Zr₆AlSiC₄ (P-6m2) by GGA-PBEsol → density ρ 5.906 g/cm3, average nearest-neighbour interatomic distance 2.385 angstrom, cell length a 3.311 angstrom, unit cell dimension c 19.26 angstrom, mean first-shell distance ⟨R⟩ for the Zr site 2.310 angstrom
PbGeAs2 (R3m) by PBE+D3(BJ) → density ρ 5.937 g/cm3, average nearest-neighbour interatomic distance 2.528 angstrom, cell length a 3.982 angstrom, unit cell dimension c 26.26 angstrom, ⟨d⟩ from the Ge site to its 4 NNs 2.507 angstrom
Hf2ZrC3 (P21/m) by r²SCAN → density ρ 10.59 g/cm3, average nearest-neighbour interatomic distance 2.322 angstrom, cell length a 5.708 angstrom, length of lattice vector b 3.295 angstrom, unit cell dimension c 8.073 angstrom, lattice angle β of the conventional cell 90.02 deg
MgAg2La (Fm-3m) by GGA-PBE → density ρ 6.565 g/cm3, average nearest-neighbour interatomic distance 3.146 angstrom, cell length a 7.265 angstrom, ⟨d⟩ from the La site to its 8 NNs 3.146 angstrom